DFT results

SnGe3 (P3m1), P substituting for Ge (next to 1 Ge and 3 Sn), 1 in 27 / DFT-r2SCAN / density of states within about 0.4 eV of the Fermi level: 0.126 states/eV per atom
Ti2CN (R-3m) / vdW-DF2 / density of states within about 0.4 eV of the Fermi level: 0.333 states/eV per atom
Ag6InGa (P4/mmm) / DFT-PBEsol / density of states within about 0.4 eV of the Fermi level: 0.300 states/eV per atom
TiVP2Te6 (C2), Se substituting for P, 25% Se / r²SCAN+rVV10 / density of states within about 0.4 eV of the Fermi level: 0.444 states/eV per atom / spin polarisation near the Fermi level: 20.38 % / net spin moment of the cell: 3.474 μB / largest spin moment on one atom: 2.157 μB